At the r2SCAN meta-GGA level, A15 V3Ge (Pm-3n) shows a formation energy of -0.38 eV per atom. Measurements on it find a formation enthalpy of -141.2 kJ/mol, or -0.3659 eV/atom (cubic, 298 K).
According to DFT (PBEsol), Th₃₁Zr (Pm3̄m, cubic) has a formation energy of 0.01 eV per atom.
According to r2SCAN+U, LiMg₂₄Ni₇O₃₂ (P4/mmm, tetragonal) has a formation energy of -2.62 eV per atom.
According to r2SCAN+rVV10, Zr2Cu2Ga3 (Cmcm) has a formation energy of -0.52 eV per atom.
According to HSEsol, GeMg₁₂Se₂₄Zn₁₁ (Pm, monoclinic) has a formation energy of -1.08 eV per atom.
According to r2SCAN meta-GGA, Ag₂Ba₂Te₃ (C2/m, monoclinic) has a formation energy of -1.24 eV per atom.
According to r2SCAN meta-GGA, Sb₂SiZn (I4̄2d, tetragonal) has a formation energy of -0.03 eV per atom.
According to DFT (PBEsol), C₅HfZr₄ (I4/mmm, tetragonal) has a formation energy of -0.94 eV per atom.
At the r2SCAN meta-GGA level, AlSi₂₄Zr₄₀ (Pm, monoclinic) (non-spin-polarized) shows a formation energy of -0.85 eV per atom.
At the r2SCAN meta-GGA level, Cu₂LiRh (Cmmm, orthorhombic) shows a formation energy of -0.08 eV per atom.
At the r2SCAN+rVV10 level, OSe₃Te (P1, triclinic) shows a formation energy of -0.23 eV per atom.
According to r2SCAN+rVV10, Ga₄HgSb₄Te (R3m, rhombohedral) has a formation energy of -0.19 eV per atom.
At the r2SCAN+rVV10 level, Cd₂Ir₂O₇ pyrochlore shows a formation energy of -1.09 eV per atom.
At the HSE06+D3 level, Ga₃LuN₂₀O₅₆ (I4̄, tetragonal) shows a formation energy of -0.46 eV per atom.
At the r2SCAN meta-GGA level, HfMoZn₄ (F4̄3m, cubic) shows a formation energy of -0.20 eV per atom.
At the r2SCAN meta-GGA level, Al₂InSb₃ (Cc, monoclinic) shows a formation energy of -0.26 eV per atom.
At the r2SCAN+rVV10 level, Ag₂S₂Se₂SnZn (C2, monoclinic) shows a formation energy of -0.43 eV per atom.
At the r2SCAN meta-GGA level, O₃₂TiY₁₅ (Cm, monoclinic) shows a formation energy of -3.17 eV per atom.
At the r2SCAN meta-GGA level, La3Mg4In4 (Immm) shows a formation energy of -0.52 eV per atom.
At the r2SCAN meta-GGA level, Ta3Te4 (P63/m) shows a formation energy of -0.34 eV per atom.
At the r2SCAN+rVV10 level, BaAu2GeSe4 (C2221) shows a formation energy of -0.79 eV per atom.
According to r2SCAN+U, Al₃FeO₈Sr₂ (P2₁, monoclinic) has a formation energy of -3.07 eV per atom.
According to r2SCAN meta-GGA, LaFeGe3 (I4mm) has a formation energy of -0.45 eV per atom.
According to r2SCAN meta-GGA, AsTe (Fm3̄m, cubic) has a formation energy of 0.15 eV per atom.